WTe2, sheet by PBEsol => VBM depth below vacuum 4.8 eV
SnBrI, sheet, on the lattice of PbBrI by HSE06@PBE (remark: doubtful) => VBM depth below vacuum 6.7 eV
AlN, sheet by HSE06@PBE => VBM depth below vacuum 6.2 eV
SnO2, sheet by HSE06 => VBM depth below vacuum 9.6 eV
GeSe, sheet by HSEsol (remark: doubtful) => VBM depth below vacuum 6.1 eV
W2SSe3, sheet, +3% uniaxial strain in its plane, at right angles to a shortest lattice vector, other dimensions held by PBEsol (remark: doubtful) => VBM depth below vacuum 5.1 eV
HfTiS6, sheet, -1% biaxial strain in its plane by HSE06 (remark: doubtful) => VBM depth below vacuum 6.2 eV
PtSe2, sheet by r2SCAN => VBM depth below vacuum 6.0 eV
GeS, sheet by PBE => VBM depth below vacuum 5.1 eV
In2GaTe3, sheet, on the lattice of In2GaSe3 by PBE => VBM depth below vacuum 4.8 eV
PtS2, sheet by LDA => VBM depth below vacuum 6.5 eV
SnSSe, sheet, -1.5% uniaxial strain in its plane, at right angles to a shortest lattice vector by vdW-DF2 (remark: doubtful) => VBM depth below vacuum 6.8 eV